PET-OMat-S (machine-learned potential) run on trigonal CoIrRu (space group P3m1), +1% strain applied along the [11-20] axis finished: volume = 13.3 Å³ per atom